DFT (r2SCAN) gives BaPtF6 (R-3m) a heat of formation of -2.67 eV/atom.